First-principles data

Compound & Symmetry & Method & Calculated energy band gap [eV] \\
\hline
In2TeS & P4/mmm & r²SCAN & 0.00 \\
orthorhombic SnSrZr₂O₆ & Amm2 & GGA-PBE & 3.40 \\